Calculated properties

r²SCAN+rVV10 predicts that α-BaZr(PO4)2 in C2/m, No. 12 has an E_f of -3.12 eV/atom. r²SCAN+U+rVV10 gives orthorhombic La4NiO8 in Cmmm, No. 65 an E_f of -3.08 eV/atom. r2SCAN gives Sr2PoO in P4/nmm an E_f of -2.39 eV/atom. r²SCAN+U predicts that Ba7Ca2Mn3Nb2O20 in R-3m has an E_f of -2.94 eV/atom. HSE06 predicts that rhombohedral CuGeAsS in R3m, No. 160 has an E_f of -0.28 eV/atom. HSE06 predicts that monoclinic Zn3(AsO4)2 in P21/c, No. 14 has an E_f of -1.45 eV/atom. r2SCAN gives Ti5Al2C3 MAX phase an E_f of -0.85 eV/atom. r2SCAN gives tetragonal LiCu5B12O24 in I-4, No. 82 an E_f of -2.13 eV/atom.